interstitial O at the (8 -9 1 12)/(3 2 -5 -18) asymmetric grain boundary (64°) of hcp Ru, site ranked 64 of 159 from the most stable by a learned potential, 0.8 solute atoms per nm² by DFT (r2SCAN) (remark: not checked against measurements) => solute segregation energy with respect to the most stable solute site in bulk Ru (negative for attraction) -1.44 eV